First-principles data

CuZrSnS4 [Imma] by r2SCAN => bulk modulus 73 GPa